Computed values

LAK on r2SCAN geometries predicts that SnO2 (P42/mnm) with a substitutional vanadium concentration of 1.1×10²¹ cm⁻³ (4.17% of the tin positions) (periodic array of neutral dopants, at the undoped r2SCAN lattice, no spin-orbit coupling) (remark: not checked against measurements) has a theoretical band gap of the undoped host of 2.197 eV. r2SCAN predicts that crystalline silicon (Fd-3m) with 3.9×10²⁰ cm⁻³ of beryllium impurities occupying 0.781% of the lattice sites (periodic array of neutral dopants, at the undoped r2SCAN lattice, no spin-orbit coupling) (remark: not checked against measurements) has a theoretical band gap of the undoped host of 0.779 eV. r2SCAN on r2SCAN+rVV10 geometries gives 2H-MoS2 (space group P63/mmc) doped with 2.3×10²¹ cm⁻³ iodine occupying 6.25% of the sulfur sites (bulk layered crystal, periodic array of neutral dopants, at the undoped r2SCAN+rVV10 lattice, no spin-orbit coupling) (remark: not checked against measurements) a theoretical band gap of the undoped host of 1.030 eV. TASK on r2SCAN geometries gives InSb (space group F-43m) doped with 4.5×10²⁰ cm⁻³ Ge occupying 3.12% of the Sb sublattice (periodic array of neutral dopants, at the undoped r2SCAN+rVV10 lattice, no spin-orbit coupling) (remark: not checked against measurements) a theoretical band gap of the undoped host of 0.421 eV. HSE06 on r2SCAN geometries predicts that S-doped 4H-SiC (P6₃mc, 1.3×10²¹ cm⁻³, 2.78% of C sites substituted) (periodic array of neutral dopants, site beside 4 Si (hexagonal), at the undoped r2SCAN lattice, site symmetry m, no spin-orbit coupling) (remark: not checked against measurements) has a theoretical band gap of the undoped host of 3.137 eV. TASK on r2SCAN geometries gives anatase TiO2 (I41/amd) with Sb on 6.25% of the Ti sites (1.8×10²¹ cm⁻³) (periodic array of neutral dopants, at the undoped r2SCAN lattice, no spin-orbit coupling) (remark: not checked against measurements) a theoretical band gap of the undoped host of 2.994 eV. HSE06 on r2SCAN geometries predicts that lead-doped Si3Ge (P-4m2) with [Pb_Si] = 1.5×10²¹ cm⁻³ (4.17% of that sublattice) (ordered alloy, periodic array of neutral dopants, site beside 2 Si and 2 Ge, at the undoped r2SCAN lattice, site symmetry mm2, no spin-orbit coupling) (remark: not checked against measurements) has a theoretical band gap of the undoped host of 0.905 eV. HSE06 on r2SCAN geometries predicts that Si3Ge (P-4m2) with Tl on 4.17% of the Si sites (1.5×10²¹ cm⁻³) (ordered alloy, periodic array of neutral dopants, site beside 2 Si and 2 Ge, at the undoped r2SCAN lattice, site symmetry mm2, no spin-orbit coupling) (remark: not checked against measurements) has a theoretical band gap of the undoped host of 0.905 eV. LAK on r2SCAN geometries predicts that beryllium-doped GaAlAs2 (P-4m2) with [Be_Ga] = 1.4×10²¹ cm⁻³ (12.5% of that sublattice) (ordered alloy, periodic array of neutral dopants, at the undoped r2SCAN lattice, no spin-orbit coupling) (remark: not checked against measurements) has a theoretical band gap of the undoped host of 1.808 eV. r2SCAN gives β-Ga2O3:Lu (C2/m, [Lu] = 6.3×10²⁰ cm⁻³, on 1.67% of Ga sites) (periodic array of neutral dopants, site beside 6 O, at the undoped r2SCAN lattice, no spin-orbit coupling) (remark: not checked against measurements) a theoretical band gap of the undoped host of 2.964 eV and a theoretical gap between the doped cell's filled and empty bands (at the sampled k-points) of 3.026 eV. TASK on r2SCAN geometries predicts that ZnTe (F-43m) with Sb on 3.12% of the Te sites (5.6×10²⁰ cm⁻³) (periodic array of neutral dopants, at the undoped r2SCAN+rVV10 lattice, no spin-orbit coupling) (remark: not checked against measurements) has a theoretical band gap of the undoped host of 2.639 eV. HSE06 on r2SCAN geometries gives cubic BN (F-43m) with Ge on 3.12% of the N sites (2.7×10²¹ cm⁻³) (periodic array of neutral dopants, at the undoped r2SCAN lattice, site symmetry 3m, no spin-orbit coupling) (remark: not checked against measurements) a theoretical band gap of the undoped host of 5.785 eV. HSE06 on r2SCAN geometries predicts that MgZnO2 (Pmc21) with Zr on 12.5% of the Mg sites (2.6×10²¹ cm⁻³) (ordered alloy, periodic array of neutral dopants, at the undoped r2SCAN lattice, site symmetry m, no spin-orbit coupling) (remark: not checked against measurements) has a theoretical band gap of the undoped host of 3.845 eV. LAK on r2SCAN geometries predicts that InP (space group F-43m) doped with 6.1×10²⁰ cm⁻³ Mn occupying 3.12% of the In sublattice (periodic array of neutral dopants, at the undoped r2SCAN+rVV10 lattice, site symmetry -43m, no spin-orbit coupling) (remark: not checked against measurements) has a theoretical band gap of the undoped host of 1.605 eV. TASK on r2SCAN geometries gives AlP (F-43m) with Sn on 1.56% of the Al sites (3.8×10²⁰ cm⁻³) (periodic array of neutral dopants, at the undoped r2SCAN lattice, no spin-orbit coupling) (remark: not checked against measurements) a theoretical band gap of the undoped host of 2.491 eV. LAK on r2SCAN geometries gives Al-doped Zn2SnO4 (P4122), 12.5% Al_Zn, 3.1×10²¹ cm⁻³ (periodic array of neutral dopants, site beside 6 O, at the undoped r2SCAN lattice, no spin-orbit coupling) (remark: not checked against measurements) a theoretical band gap of the undoped host of 2.266 eV.